{"compound": "trigonal Sn2TiO6", "space_group": "P-31m, #162", "system": "P-31m order with 33% unlike pairs", "method": "MN15", "remark": "doubtful: it includes the strain energy of another functional's geometry", "relative energy vs. the P-31m ordering with 67% heteroatomic pairs [meV per atom]": -72.51}